## Si0.5Ge0.5(100)-(2×1):H surface (initially one H per dimer atom) with HCl added at a coverage of 4.9 nm⁻², recoil ejection of GeH2 from the surface, kick along the outward normal to the group GeH2 as a whole, which has 1 Ge-Si and 1 Ge-Ge bonds to the surface and whose Ge lies 3.36 Å below the highest atom, 1.22 nm² cell at 0 K, one trajectory after a recoil of 5.831 eV
r²SCAN molecular dynamics results
magnetisation integrated within the GeH2 group's atomic spheres at t = 241.94 fs: 0.00 Bohr magnetons
magnetisation integrated within the GeH2 group's atomic spheres at t = 303.91 fs: 0.00 Bohr magnetons
magnetisation integrated within the GeH2 group's atomic spheres at t = 371.77 fs: 0.00 Bohr magnetons
magnetisation integrated within the GeH2 group's atomic spheres at t = 445.34 fs: 0.00 Bohr magnetons
magnetisation integrated within the GeH2 group's atomic spheres at t = 515.44 fs: 0.00 Bohr magnetons